DFT results

(22-43)[1-100] STGB in hcp Hf; r2SCAN + Landauer transport (remark: this method missed its lab check); RA product 2.67 fΩ m²; ⟨R⟩, average electron reflection probability 58.2 %; Landauer conductance per unit area 0.2178 ×10¹⁵ S/m²
Σ3 [1-10] (441)/(225) asymmetrical tilt grain boundary in bcc tantalum; PBEsol + Landauer transport (remark: the same calculation in r2SCAN missed its lab check; may include another fault beside the boundary; a lower structure may exist; may depend on the cell's size); RA product 1.10 fΩ m²; 1 − T̄ for electrons incident from the (441) grain (T̄ = mean transmission probability) 65.9 %; 1 − T̄ for electrons incident from the (225) grain (T̄ = mean transmission probability) 66.3 %; Landauer conductance per unit area 0.6003 ×10¹⁵ S/m²